Computed values

GeO₂ in #60 by the study of doping limits (r2SCAN, against HSE06's band edges) -> p-type doping limit above the VBM 1.07 eV, n-type Fermi-level limit below EC -1.18 eV